[DFT (r2SCAN)] Na2CuAs in Cmcm, orthorhombic: Cu–As nearest-neighbor distance = 2.32 Å, Na–As nearest-neighbor distance = 3.00 Å